Calculated properties

Formula & System & Method & Remark & Result \\
\hline
bare Ru(0001) & (cyclopentadienyl)tris(dimethylamido)hafnium adsorbed on a full inhibitor layer of (dimethylamino)trimethylsilane (bound by SiMe3(NMe2) → SiC5H14N* + ½ H2; 1.9 per nm²), 1.57 nm² cell & rev-vdW-DF2//r2SCAN+rVV10 & not checked against measurements & non-dissociative adsorption energy (negative if bound) -0.65 eV \\
amorphous HfO$_{2}$ with 6.7 OH per 100 Å² of surface & ZrCl4 adsorbed on a full inhibitor layer of (dimethylamino)trimethylsilane (bound by SiMe3(NMe2) + H* → SiC3H9* + C2H7N; 2.5 per nm²), A = 1.19 nm² per cell & transition-state theory on optB88-vdW//r2SCAN+rVV10 & not checked against measurements; one patch of a glass that a learned potential made; with estimated vibrations & Arrhenius activation energy for molecular desorption (250 °C) 1.11 eV; log10 k$_{des}$ (k$_{des}$ in s⁻¹) for desorption of the intact molecule at 150 °C 5.8; log10 k$_{des}$ (k$_{des}$ in s⁻¹) for desorption of the intact molecule at 250 °C 8.3; log10 k$_{des}$ (k$_{des}$ in s⁻¹) for desorption of the intact molecule at 350 °C 10.0 \\
clean TiN (100) facet & reaction RuCpEt(CO)2 → Ru(C5H5)(CO)2* + Et* (RuCpEt(CO)2 = dicarbonyl(cyclopentadienyl)(ethyl)ruthenium) at a full inhibitor layer of acetic acid (bound by AcOH → C2H3O2* + ½ H2; 5.6 per nm²), less one molecule per cell,, surface cell area 1.78 nm², p = 10 Pa & transition-state theory on rev-vdW-DF2//r2SCAN+rVV10 & not checked against measurements; the product can fall back, so it assumes a further step that takes 1 s; with estimated vibrations & log10(r$_{net}$ / s⁻¹) per site at 150 °C, competing reactions neglected -15.0; log10(r$_{net}$ / s⁻¹) per site at 250 °C, competing reactions neglected -15.0; log10(r$_{net}$ / s⁻¹) per site at 350 °C, competing reactions neglected -15.0 \\
amorphous SiO$_{2}$ with 4.1 OH per 100 Å² of surface & reaction O-H* + Ru(EtCp)2 → O-Ru(EtCp)* + EtCpH (Ru(EtCp)2 = bis(ethylcyclopentadienyl)ruthenium) at a full inhibitor layer of acetylacetone (enol) (bound by Hacac → C5H7O2* + H*; 0.7 per nm²), surface cell area 1.45 nm², p = 10 Pa & transition-state theory on r2SCAN+rVV10 & not checked against measurements; one patch of a glass that a learned potential made; the slab has a lower form; with estimated vibrations & decadic logarithm of the rate constant for release of the gaseous product from the surface in s⁻¹ at 250 °C 0.6; log10 of the reaction probability at 250 °C -18.2 \\
clean (110) facet of W & (cyclopentadienyl)tris(dimethylamido)hafnium adsorbed on a full inhibitor layer of aniline (bound by aniline → C6H6N* + ½ H2; 2.7 per nm²), A = 1.48 nm² per cell & r2SCAN+rVV10 & not checked against measurements & non-dissociative adsorption energy (negative if bound) -0.97 eV \\
clean (111) facet of Cu & reaction HfCp(NMe2)3 → C11H22HfN3* + H* (by C-H scission; HfCp(NMe2)3 = (cyclopentadienyl)tris(dimethylamido)hafnium) at a full inhibitor layer of thiophene (bound by thiophene → C4H3S* + ½ H2; 4.7 per nm²), less one molecule per cell,, A = 1.48 nm² per cell & rev-vdW-DF2//r2SCAN+rVV10 & not checked against measurements; a product has no bond to the surface, and might desorb & energy change of reaction from isolated reactants to adsorbed products 0.19 eV \\